{"compound": "Ba2La2Se5", "space_group": "Cmce", "method": "r²SCAN+rVV10", "formation energy from the elements [eV per atom]": -2.4}
{"compound": "cubic ZnMnF6", "space_group": "Fm-3m, no. 225", "method": "HSE06", "formation energy from the elements [eV per atom]": -2.5}
{"compound": "tetragonal TbPt7Ge2", "space_group": "I4/mmm, no. 139", "method": "r²SCAN", "formation energy from the elements [eV per atom]": -0.6}
{"compound": "tetragonal Sr2RhO4", "space_group": "I4/mmm, no. 139", "method": "r²SCAN", "formation energy from the elements [eV per atom]": -2.2}
{"compound": "triclinic WTe3O12", "space_group": "P-1, no. 2", "method": "r²SCAN+rVV10", "formation energy from the elements [eV per atom]": -1.3}
{"compound": "Ga4SnBi2Te", "space_group": "I-42m", "method": "r²SCAN+rVV10", "formation energy from the elements [eV per atom]": -0.1}
{"compound": "monoclinic RbSbSe2", "space_group": "C2/c, no. 15", "method": "r²SCAN+rVV10", "formation energy from the elements [eV per atom]": -0.8}
{"compound": "spinel MgSc2Te4", "method": "HSEsol", "formation energy from the elements [eV per atom]": -1.3}
{"compound": "hexagonal SmMgPt", "space_group": "P-62m, no. 189", "method": "r²SCAN", "formation energy from the elements [eV per atom]": -1.0}
{"compound": "Ag16PtIn15Te24Se8", "space_group": "P1", "method": "r²SCAN+rVV10", "formation energy from the elements [eV per atom]": -0.3}
{"compound": "tetragonal ZrNiAu", "space_group": "I4mm, no. 107", "method": "r²SCAN", "formation energy from the elements [eV per atom]": -0.5}
{"compound": "cubic ReNi", "space_group": "Pm-3m, no. 221", "method": "r²SCAN", "formation energy from the elements [eV per atom]": 0.4}